| crystal | space group | functional | minimum directional plasma frequency [eV] | free-carrier plasma frequency along the direction where it is highest [eV] | plasma frequency ωp along a [eV] | plasma energy along the b direction [eV] | c-axis plasma energy ħω_p [eV] | root mean square Fermi velocity [10⁵ m/s] |
|---|---|---|---|---|---|---|---|---|
| Ti3P-type Ta3Si | - | r2SCAN meta-GGA | 1.56 | 1.77 | 1.56 | 1.56 | 1.77 | 1.91 |
| V3B2 | P4/mbm | r2SCAN meta-GGA | 3.65 | 4.66 | 3.65 | 3.65 | 4.66 | 4.42 |